Simulation summary

CsCl-type CoBe, (210)-oriented surface, spin-restricted / r²SCAN / work function φ 4.63 eV
orthorhombic BaNi2P4, (011)-oriented surface, spin-restricted / r²SCAN / work function φ 2.61 eV
rhombohedral Nb3ReOs (No. 166), (11-20)-oriented surface / r²SCAN / work function φ 4.51 eV
tetragonal HfCuAu (No. 129), (111)-oriented surface / r²SCAN / work function φ 4.02 eV
tetragonal Rh3Cu (No. 139), (110)-oriented surface / r²SCAN / work function φ 4.70 eV
orthorhombic NdScNi (No. 62), (112)-oriented surface, spin-restricted / r2SCAN+rVV10 / work function φ 3.32 eV
trigonal Sc5Hg2B8 (No. 164), (0001)-oriented surface / r²SCAN / work function φ 4.27 eV
orthorhombic ReCoP (No. 62), (111)-oriented surface / r²SCAN / work function φ 4.63 eV
Nb2O3 (P4/mmm), (001) surface / r²SCAN / work function φ 5.46 eV
BaPt4Cu (P-6m2), (11-22) surface / r²SCAN / work function φ 4.12 eV
rhombohedral Cs2AuH2 (No. 166), (10-14)-oriented surface / r2SCAN+rVV10 / work function φ 1.92 eV
Ac2Au (Pnma), (001) surface / r²SCAN / work function φ 2.65 eV
orthorhombic Y5Si4 (No. 62), (010)-oriented surface / DFT-LDA / work function φ 4.65 eV
CsCl-type RuSi (Pm-3m), (210) surface / r²SCAN / work function φ 4.72 eV
Sr4Sn2RuO10 (P21/c), (100) surface / r²SCAN / work function φ 2.36 eV
orthorhombic ZrSiSb (No. 62), (101)-oriented surface / r²SCAN / work function φ 4.39 eV
cubic ScHfOs2 (No. 225), (331)-oriented surface / r²SCAN / work function φ 4.03 eV
triclinic La2Tm3Ru2 (No. 2), (111)-oriented surface / GGA-PBEsol / work function φ 2.62 eV
tetragonal TiFeCo2 (No. 123), (102)-oriented surface / r²SCAN / work function φ 4.52 eV
trigonal Ta6CN2 (No. 162), (2-1-12)-oriented surface / r²SCAN / work function φ 3.88 eV
rhombohedral ThNiCu2 (No. 166), (11-20)-oriented surface, spin-restricted / r²SCAN / work function φ 3.79 eV
monoclinic IrGe2 (No. 10), (102)-oriented surface / r²SCAN / work function φ 4.57 eV
monoclinic CoRuP2 (No. 11), (101)-oriented surface, spin-restricted / r²SCAN / work function φ 5.32 eV
hexagonal Mg4Ge2Te3 (No. 194), (21-30)-oriented surface / r2SCAN+rVV10 / work function φ 4.57 eV
Ni3Ru2Al6 (Immm), (123) surface, no spin / DFT-LDA / work function φ 4.96 eV
tetragonal Ba2Ag6As5 (No. 139), (107)-oriented surface / r²SCAN / work function φ 4.03 eV
Er3ZnN (Pnma), (001) surface / r²SCAN / work function φ 2.60 eV
monoclinic TaV3Ru6 (No. 11), (001)-oriented surface / r²SCAN / work function φ 4.31 eV
tetragonal Ni7Pt4Te (No. 123), (001)-oriented surface / r²SCAN / work function φ 4.37 eV
RbBaPdTaO6 (F-43m), (110) surface / r2SCAN+rVV10 / work function φ 5.84 eV
hexagonal Sc2Mg3Si3 (No. 193), (10-13)-oriented surface / r²SCAN / work function φ 3.70 eV
trigonal Zr7N8 (No. 164), (0001)-oriented surface / r²SCAN / work function φ 2.78 eV